SiICH2CHCH2* → CH2CHCH2* + SiI* on Ni-terminated δ-Ni2Si(100) (b < a < c) was studied in rev-vdW-DF2 (remark: the saddle has no imaginary mode on a rigid slab; an earlier saddle may be higher), where its d(C–Si) at the transition state for the bond being cleaved equals 2.86 Å, its q_Bader(ads) at the TS equals -0.07 e and its ZPE correction to the forward barrier equals -0.04 eV.